DFT results

TiCoSi (space group P-62m), Cd substituting for Ti, 1 in 9
functional: DFT-LDA
remark: doubtful: it includes the strain energy of another functional's geometry
substitution energy: 3.03 eV

(110)-oriented monoclinic FeCoSb$_4$ surface (space group P2/m), 11.2 Å thin film
functional: HSEsol
remark: doubtful: it includes the strain energy of another functional's geometry
surface energy: 0.85 J/m²

tetragonal Pd$_8$Zn$_2$Se (space group P4/mmm), P$_{Se}$, 1 of 4 replaced
functional: HSEsol
density of states within about 0.4 eV of the Fermi level: 0.418 states/eV per atom

L12 VCo$_3$
functional: HSE06 hybrid DFT
remark: doubtful: it includes the strain energy of another functional's geometry
formation energy: 0.35 eV per atom

tetragonal ordered GaAs$_{0.25}$Sb$_{0.75}$ (space group P$\bar{4}$m2), Si$_{Ga}$ (next to 2 As and 2 Sb), 1 of 16 replaced
functional: r2SCAN+rVV10
remark: doubtful
substitution energy: 1.31 eV

monoclinic K$_2$NaGaI$_4$ (space group P2/m), neutral Ga$_{I}$ (next to 2 Ga, 3 K and 1 Na), 32 atoms per supercell
functional: DFT (PBEsol)
net spin moment of the cell: 2 μB
largest spin moment on one atom: 0.433 μB

monoclinic La$_2$AgSi$_2$ (space group C2/m)
functional: PET-OMAD-S (machine-learned potential)
shear modulus (Hill average): 41.30 GPa
Young's modulus (Hill average): 102.8 GPa
Poisson's ratio (Hill average): 0.245
longitudinal speed of sound in a polycrystal: 4.383 km/s
transverse speed of sound in a polycrystal: 2.547 km/s
elastic Debye temperature: 295.6 K

rhombohedral CaS$_2$C$_2$O$_6$F$_6$ (space group R$\bar{3}$)
functional: rVV10
formation energy: -1.76 eV per atom

Rb4CdCl6 (space group R-3c, rhombohedral), K replacing Rb (8-fold site), substitution level 1/16
functional: HSE06 hybrid DFT
lattice constant a: 12.60 Å
lattice constant c: 15.70 Å
mean distance from the doped site to its 8 nearest neighbours: 3.399 Å
change in volume per atom: -0.546 %

delta-Al$_3$Ni$_2$, Ru$_{Ni}$, 1 of 12 replaced
functional: HSE12
density of states within about 0.4 eV of the Fermi level: 0.224 states/eV per atom

sanmartinite (ZnWO$_4$), Sn$_{Zn}$, 1 of 4 replaced
functional: DFT-LDA
remark: doubtful: it includes the strain energy of another functional's geometry
substitution energy: 1.51 eV

tetragonal ordered Cu$_4$Sn$_{0.5}$Ge$_{0.5}$ (space group P422)
functional: SCAN
remark: doubtful: it includes the strain energy of another functional's geometry
formation energy: 0.15 eV per atom

hexagonal TaMo$_2$CN$_2$ (space group P$\bar{6}$m2)
functional: SevenNet-0 (machine-learned potential)
bulk modulus: 393 GPa

(001)-oriented monoclinic Cu$_2$ZrTe$_3$ surface (space group C2/m), 7.1 Å thin film
functional: DFT (PBEsol)
density of states within about 0.2 eV of the Fermi level: 0.121 states/eV per atom

NpI3 (space group Cmcm), sheet, 1 layer
functional: HSE06+D3(BJ)
calculated band gap: 2.78 eV

tetragonal Mg$_2$Rh (space group I4/mcm)
functional: mTASK
density of states within about 0.4 eV of the Fermi level: 0.353 states/eV per atom

(001)-oriented triclinic Ba$_2$PN$_3$ surface (space group P$\bar{1}$), 18.8 Å thin film
functional: HISS+SOC
remark: doubtful: it includes the strain energy of another functional's geometry
surface energy: 0.88 J/m²

trigonal HfVS$_4$ (space group P$\bar{3}$m1), Ti$_{V}$, 1 of 6 replaced
functional: HSE06+D3(BJ)
substitution energy: -1.59 eV

triclinic ordered W$_{0.75}$Mo$_{0.25}$S$_{0.75}$Te$_{1.25}$ (space group P1), neutral Va$_{S}$ (site 3 of 3), relative to the pure elements, supercell of 24 atoms
functional: r2SCAN+rVV10
formation energy: 4.06 eV

Zr2CSi (space group Pmn21)
functional: TM
remark: doubtful: it includes the strain energy of another functional's geometry
formation energy: -0.60 eV per atom

Au$_3$Sb$_2$, film with its surfaces parallel to the (0001) planes, ≈8-Å-thick layer
functional: v2-sregTM
work function: 4.45 eV

(100)-oriented tetragonal NaLaTiO$_4$ surface (space group P4/nmm), 5.6 Å thin film
functional: HSE06 hybrid DFT
calculated band gap: 3.92 eV

Ta3Mo5 (space group I4mm)
functional: HSE06 hybrid DFT
density of states within about 0.2 eV of the Fermi level: 0.410 states/eV per atom

monoclinic ordered Al$_{1.5}$Ga$_{0.5}$S$_2$Se (space group Cm)
functional: r2SCAN meta-GGA
hole mass (harmonic mean over directions): 1.969 m_e
shear modulus (Hill average): 22.61 GPa
Young's modulus (Hill average): 55.16 GPa
energy of mixing from Ga2S2Se and Al2S2Se in the I41md structure: 1.328 meV/atom
Poisson's ratio (Hill average): 0.220
longitudinal speed of sound in a polycrystal: 4.619 km/s

cubic Co$_3$GaC (space group Pm$\bar{3}$m), B$_{C}$, 1 of 7 replaced
functional: HSE06 hybrid DFT
density of states within about 0.4 eV of the Fermi level: 0.363 states/eV per atom

CuGe2P3 (space group Imm2), neutral O interstitial, 30-atom cell
functional: DFT-LDA
density of states within about 0.4 eV of the Fermi level: 0.115 states/eV per atom

Zr$_3$TaSe$_8$, two-dimensional crystal
functional: r2SCAN+SOC
density of states within about 0.4 eV of the Fermi level: 0.312 states/eV per atom

TaNb9 (space group P4/mmm)
functional: MACE-MPA-0 (machine-learned potential)
volume: 18.3 Å³ per atom

trigonal PtPdTe$_3$S (space group P3m1), two-dimensional crystal, 2-layer
functional: r2SCAN+D3(BJ)
remark: doubtful: the average over energy may be far from the value at the Fermi level itself, and can even change the other way
density of states within about 0.2 eV of the Fermi level: 0.431 states/eV per atom

orthorhombic ordered Ga$_{0.75}$Al$_{0.25}$As (space group Pmm2), Ge$_{Ga}$ (site 2 of 2), 1 of 12 replaced
functional: r2SCAN meta-GGA
lattice constant a: 4.027 Å
lattice constant b: 8.047 Å
lattice constant c: 5.690 Å
mean distance from the doped site to its 4 nearest neighbours: 2.519 Å
change in volume per atom: 1.031 %

Hf6N2O (space group P-31m), P substituting for N, 1 in 6
functional: rev-vdW-DF2
density of states within about 0.4 eV of the Fermi level: 0.630 states/eV per atom

(101)-oriented tetragonal La$_2$NiAl$_4$Ge$_2$ surface (space group I4/mmm), 4.1 Å thin film
functional: PET-OMat-S (machine-learned potential)
surface energy: 1.12 J/m²